Calculated properties

ordered BiSbTe<sub>2.75</sub>Se<sub>0.25</sub> (Pm, #6) | PBE+D3(BJ) | volume: 32 Å³ per atom
Se<sub>4</sub>SnTi (P2/m, #10), As<sub>Se</sub> (next to 1 Sn and 2 Ti), 1 out of 16 | DFT (LDA) | density of states within about 0.4 eV of the Fermi level: 0.329 states/eV per atom
CoFe<sub>2</sub>MnNi<sub>2</sub> (P2/m, #10) | DFT-PBE | formation energy: 0.0 eV per atom
In2GaAs3 (P3m1) | DFT (r2SCAN) | formation energy: -0.4 eV per atom
ordered SnS<sub>1.5</sub>Se<sub>0.5</sub> (Ima2, #46), neutral V<sub>S</sub> (site 2 of 2), 24 atoms per supercell, pure elements as reference | DFT-PBEsol (remark: doubtful: it includes the strain energy of another functional's geometry) | formation energy: 1.5 eV
TiSnS3Se (P3m1) | DFT (LDA) | calculated gap between filled and empty levels: 0.063 eV
Ga4Sb3As (P-43m) | DFT-PBE | density: 5.256 g/cm³ | mean distance to the nearest neighbour: 2.597 Å | lattice constant a: 6.102 Å | mean distance from Sb to its 4 nearest neighbours: 2.674 Å | mean distance from As to its 4 nearest neighbours: 2.550 Å
NbO<sub>4</sub>Zr (P-4m2, #115), neutral V<sub>Zr</sub>, 24 atoms per supercell, pure elements as reference | SCAN (remark: doubtful: it includes the strain energy of another functional's geometry) | formation energy: 4.8 eV
AlTi (Pmmm, #47), Ga<sub>Al</sub> (next to 7 Al and 5 Ti), 1 out of 12 | DFT (LDA) | density of states within about 0.4 eV of the Fermi level: 0.980 states/eV per atom
CFO<sub>3</sub>RbSr (11-20) (P-6m2, #187), d<sub>slab</sub> = 13.2 Å | DFT (r2SCAN) | mean distance to the nearest neighbour: 1.842 Å | distance between the film's outermost nuclei: 12.67 Å | shortest distance between two atoms: 1.263 Å
NaCoF4 (Cmmm), (010) surface, 10.7 Å film | DFT-PBEsol | work function: 7.2 eV
BSbO4 (I-4) | HSE06@PBE | calculated band gap: 4.6 eV
Hf<sub>2</sub>N<sub>2</sub>O (0 0 1) (C2/c, #15), d<sub>slab</sub> = 9.6 Å | DFT-PBEsol | electron affinity: 1.9 eV
oP10-B<sub>4</sub>Cr, S<sub>B</sub> (4-fold site), 6.25% S substitution | DFT-PBEsol | density of states within about 0.4 eV of the Fermi level: 0.270 states/eV per atom
AgAuIn (1 1 0) (F-43m, #216), d<sub>slab</sub> = 11.3 Å | PBE+D4 | work function: 4.3 eV
Mo<sub>2</sub>N<sub>3</sub>Ta (R32, #155) | DFT (r2SCAN) | formation energy: -0.7 eV per atom
AsIn<sub>4</sub>N<sub>3</sub> (Pm-3m, #221) | DFT-PBEsol | volume: 15 Å³ per atom
Al<sub>3</sub>AsP<sub>2</sub> (1 0 0) (Imm2, #44), d<sub>slab</sub> = 3.9 Å | DFT-PBEsol | mean distance to the nearest neighbour: 2.319 Å | distance between the film's outermost nuclei: 2.634 Å | shortest distance between two atoms: 2.296 Å
MoN<sub>2</sub>Ti (P-3m1, #164) | SevenNet-l3i5 (machine-learned potential) | elastic constant C44: 59.19 GPa
SeTi (10-10) (P6<sub>3</sub>/mmc, #194), d<sub>slab</sub> = 11.6 Å | DFT (r2SCAN) | density of states within about 0.2 eV of the Fermi level: 0.847 states/eV per atom
BiSbTe<sub>3</sub> (R3m, #160), isolated sheet, 1L | DFT (LDA) | hole mass (harmonic mean over directions): 0.324 m_e
CdI2-type Se<sub>2</sub>Sn, isolated sheet, N = 3 layers | PBEsol+D3 | ionization potential: 5.9 eV
rutile MnO<sub>2</sub>, Sn<sub>Mn</sub>, 1 out of 8 | DFT (r2SCAN) | substitution energy: 1.2 eV
6H-CSi | PBE0@PBE | calculated widest gap near the Fermi level: 3.584 eV | calculated gap between filled and empty levels: 3.584 eV [measured: band gap 3.0 eV (6H, 300 K, indirect)]